First-principles data

With r²SCAN, averaged at 300 K, we obtain for Ga4Al2O9 [P-3c1] an avg. m_h* of 2.46 m0.